DFT results

| Crystal | Symmetry | Case | Theory | Remark | Result |
|---|---|---|---|---|---|
| C interstitial (C_i) near the interface, nitrided SiO2 on 4H-SiC polar faces | - | 5.4 Å into the 4H-SiC from interface 2, the C face, (000-1), of 4H-SiC against nitrided SiO2, bonded to 1 C + 2 Si at charge +2, bonded to 4 Si at charge -2 | DFT (r2SCAN) | one site in one model; the same calculation in HSE06 missed its lab check | trap energy ET − EV for the +2/+1 transition, with EV of 4H-SiC 0.42 eV; trap energy ET − EV for the +1/0 transition, with EV of 4H-SiC 1.11 eV; trap energy ET − EV for the 0/-1 transition, with EV of 4H-SiC 2.39 eV |
| rutile SnO2 | P42/mnm | Sb on Sn's site next to a vacancy of Sn, charge -2, spin 1/2, about C1 symmetry, nucleus: O with 3 Sn at 2.07 to 2.09 Å, 2.62 Å from the atom with the most spin | hybrid DFT (HSE06) | not fully relaxed | p-orbital spin population in the atom's PAW sphere 0.059 electrons |
| corundum (alumina) | - | substitutional carbon impurity at the aluminum site next to a substitutional zinc impurity at the aluminum site, charge +1, spin 1/2, about C1 symmetry, nucleus: Zn with 5 O at 1.93 to 2.14 Å, part of the defect, 1.94 Å from the atom with the most spin | DD-PBE0 on HSE06 geometries | - | ⁶⁷Zn quadrupolar coupling constant CQ 18.5 MHz; spin density integrated over the atom's Voronoi cell 0.012 electrons |
| B3-type Al0.75Sc0.25N with cation-site occupancies of 4.17% Zn and 4.17% Si | - | fully relaxed Al32Sc12Si2Zn2N48 supercell, one special quasi-random structure | HSE06 on r²SCAN+rVV10 geometries | not checked against measurements | energy relative to the wurtzite phase 108.1 meV per formula unit |
| diffusion of the interstitial B in bulk MnP-type NiSi | - | - | RPBE | not checked against measurements | migration energy 0.79 eV |
| hydroxylated monoclinic HfO2(-111), with 2.3 terminal OH and 2.3 bridging OH per nm² | - | reaction O-H* + Mn(EtCp)2 → O-Mn(EtCp)* + EtCpH (first ligand exchange), 1.31 nm² cell | HSE06-D3(BJ)//r²SCAN+rVV10 | not checked against measurements; a bond of the adsorbed molecule has already changed; the gas's spin state is unsure | precursor-state adsorption energy before reaction (negative = bound) -2.00 eV |
| bilayer of H-WSeTe (Se-W-Te from the bottom) on H-WSeTe (Te-W-Se from the bottom) in AbA AcA stacking | - | site order: bottom to top, uppercase = anion | HSE06-D3(BJ) on r²SCAN+rVV10 geometries | not checked against measurements; sensitive to the layer spacing, which this method didn't relax | total energy referenced to the AbA BaB-stacked structure 149.16 meV per unit cell |
| Al(CH3CH(CH2)CH3)3 adsorbed on Al/Sc-terminated Al3Sc(111) precovered with 15.3 Al per nm² | - | supercell area of 2.03 nm² | rev-vdW-DF2 | the surface itself rearranges; an adsorbed state may be short-lived | net atoms-in-molecules (AIM) charge of the adsorbate -0.36 e; ΔΦ (after minus before adsorption) -0.17 eV; upper end of the adsorbate's harmonic vibrational spectrum 3002 1/cm |
| beta-Si3N4 | P63/m | Mg on Si's site next to Si on N's site, charge 0, spin 1/2, on the N site with 3 Si at a mean 1.73 Å, about Cs symmetry | r²SCAN on HSE06 geometries | - | total spin population on the Mg atoms 0.13 electrons; total spin population on the N atoms 0.28 electrons; total spin population on the Si atoms 0.59 electrons |
| H-terminated 2×1 diamond(100) surface (one H per dimer atom) carrying 1.0 adsorbed HF per nm² | - | 1.01 nm² supercell | r²SCAN+rVV10 | a rebuilt layer, which a real surface needn't reach; from a provisional projection | mean ICOHP per H-C bond, added H with 1 C neighbors -9.25 eV; mean ICOBI per H–C bond, added H with 1 C neighbours 0.90 |
| SiBr4* → SiBr3* + Br* on Si-terminated Mo3Si(110) with 11.8 Si/nm² preadsorbed | - | supercell area of 1.35 nm² | RPBE//rev-vdW-DF2 | the saddle is mainly another motion than the bond's breaking | apparent activation barrier, referenced to the gas-phase reactant 0.77 eV |
| reaction Al(EtCp)(CH3)* → Al(CH3)* + (EtCp)* on Al-terminated Ni2Al3(10-11) | - | - | harmonic transition-state theory on RPBE//rev-vdW-DF2 | an adsorbate's ring lies on the surface, and has nearly left its metal | base-10 logarithm of the forward reaction rate constant in s⁻¹ at 200 °C 11.5; base-10 logarithm of the forward reaction rate constant in s⁻¹ at 300 °C 11.7; base-10 logarithm of the forward reaction rate constant in s⁻¹ at 400 °C 11.9 |